Calculated properties

ωB97X-D3(BJ) predicts that the gas-phase ligand exchange Rh(MeCp)(chd) + AlCl3 → Rh(chd)Cl + Al(MeCp)Cl2 (chd: 1,3-cyclohexadiene) has an interatomic distance R(Rh-Cl) of the newly created bond in the first product of 2.25 angstrom, a BO_Mayer(Rh–Cl) of the new bond in product 1 of 0.84, a net atomic charge of Rh in the first product by Hirshfeld partitioning of 0.31 e, a d(Al–C) of the new bond in the second product of 2.19 angstrom, a second-product Mayer bond order for the newly created Al–C bond of 2.15 and a Hirshfeld atomic charge of Al in the second reaction product of 0.46 e. ωB97X-D3(BJ) predicts that the product complex of the gas-phase ligand exchange RhCl(CO)2 + In(CH3)3 → Rh(CH3)(CO)2 + In(CH3)2Cl (singlet) has a Rh–Cl distance (bond broken in the reaction) of 2.42 angstrom, a MBO of the Rh–Cl bond that breaks in the reaction of 0.66, an In–C distance (bond broken in the reaction) of 3.18 angstrom, a MBO of the In–C bond that breaks in the reaction of 0.04, a Rh–C separation for the bond created by the reaction of 2.07 angstrom and a Rh-C Mayer bond order (bond formed by the reaction) of 0.91.